Simulation summary

harmonic transition-state theory on RPBE//rev-vdW-DF2 gives CH3CH(CH3)OH(a) → CH3CH(CH3)O(a) + H(a) on Ru(0001) precovered with 2.9 trimethylenemethane/nm² (1.02 nm² cell, tmm: trimethylenemethane) (remark: may be too fast, as any rise to the separated fragments isn't counted) a log10 of the reactive sticking coefficient at 300 °C, neglecting site blocking by the layer of -24.1.
harmonic transition-state theory on RPBE//rev-vdW-DF2 predicts that the reaction HCOOH* → CHOH* + O* on Mo(321) precovered with 5.4 I per nm² (1.11 nm² cell) (remark: the layer rearranges into a higher form than its reference, and a lower one may exist; any barrier to entering the layer is left out) has a log10 of the reactive sticking coefficient at 300 °C, neglecting site blocking by the layer of -13.8.